Calculated properties

| compound | symmetry | functional | formation enthalpy [eV per atom] |
|---|---|---|---|
| Ag2KRbTe2 | P-3m1, no. 164 | r²SCAN | -0.77 |